Simulation summary

Formula, Symmetry, Method, N(E) within ~0.4 eV of EF [states/eV per atom]
CrMoP₂, P3̄m1, rev-vdW-DF2, 0.571